DFT results

crystal & space group & method & calculated density [g/cc] & E$_{hull}$ (compound itself excluded from the hull) [meV/atom] & crystal binding energy relative to isolated atoms [eV per atom] & electronic DOS g(E$_F$) [per eV per atom] \\
\hline
monoclinic MoP$_2$Ru$_2$Ti & #11 & r²SCAN & 8.31 & -13 & 5.79 & 0.38 \\